DFT results

Tm2MgGe2 (P4/mbm)
functional: DFT-r2SCAN
R at λ = 450 nm: 48 %
R at λ = 550 nm: 50 %
R at λ = 633 nm: 48 %
R at λ = 650 nm: 47 %

CaNi2Al2 (P4/nmm)
functional: DFT-r2SCAN
R at λ = 450 nm: 56 %
R at λ = 550 nm: 65 %
R at λ = 633 nm: 65 %
R at λ = 650 nm: 64 %